DFT results

- Zr6RhSb2 (P31m): r²SCAN+SOC near-Fermi-level density of states (DOS, window half-width ≈ 0.4 eV) 0.747 states/eV per atom
- Ni3Ga2Al (P-3m1), Si_Ga defect, 1 in 12: GGA-PBEsol near-Fermi-level density of states (DOS, window half-width ≈ 0.4 eV) 0.421 states/eV per atom
- Ca3Ag6Sn5Si (Fmm2): HISS near-Fermi-level density of states (DOS, window half-width ≈ 0.4 eV) 0.286 states/eV per atom
- ZrAuGaSn (Pmmm), neutral Au vacancy, 32-atom cell: optPBE-vdW near-Fermi-level density of states (DOS, window half-width ≈ 0.4 eV) 0.455 states/eV per atom
- CaMgY2 (P4mm), V_Y^0 defect (next to 4 Mg and 8 Y), 32-atom cell: HSE near-Fermi-level density of states (DOS, window half-width ≈ 0.4 eV) 1.085 states/eV per atom
- Ti3GaC (Cmmm): LDA near-Fermi-level density of states (DOS, window half-width ≈ 0.4 eV) 0.702 states/eV per atom
- Mg2Ir5AlB2 (P4/mbm): vdW-DF3-opt1 near-Fermi-level density of states (DOS, window half-width ≈ 0.4 eV) 0.295 states/eV per atom
- D022 TiAl3 (I4/mmm), vanadium substitutional on Al (site 2 of 2), 1 in 27: r²SCAN near-Fermi-level density of states (DOS, window half-width ≈ 0.4 eV) 0.479 states/eV per atom
- VCrPd6 (P4/mmm): HSE near-Fermi-level density of states (DOS, window half-width ≈ 0.4 eV) 0.518 states/eV per atom, spin polarization near the Fermi level 24.70 %, largest on-site spin moment 3.659 μ_B
- Sc2RuNi (P4/mmm): HSE near-Fermi-level density of states (DOS, window half-width ≈ 0.4 eV) 0.304 states/eV per atom
- Ni3Al8 (C2/m): r²SCAN near-Fermi-level density of states (DOS, window half-width ≈ 0.4 eV) 0.461 states/eV per atom
- Cu2HgGeSe2Te2 (C2): WC near-Fermi-level density of states (DOS, window half-width ≈ 0.4 eV) 0.175 states/eV per atom
- ZrPtSe2Te2 (P3m1), Cl_Se defect (next to 3 Zr), 1 in 8: mBEEF near-Fermi-level density of states (DOS, window half-width ≈ 0.4 eV) 0.255 states/eV per atom
- W3RhB3 (Cmcm), neutral W vacancy (4-fold site), 42-atom cell: HSE near-Fermi-level density of states (DOS, window half-width ≈ 0.4 eV) 0.313 states/eV per atom
- Y2Pd4ZnSi3 (P-4m2), Ag_Zn defect, 1 in 4: GGA-PBEsol near-Fermi-level density of states (DOS, window half-width ≈ 0.4 eV) 0.563 states/eV per atom
- Sc2Fe3Cu (P63/mmc): r²SCAN near-Fermi-level density of states (DOS, window half-width ≈ 0.4 eV) 0.813 states/eV per atom, spin polarization near the Fermi level -46.46 %, largest on-site spin moment 2.586 μ_B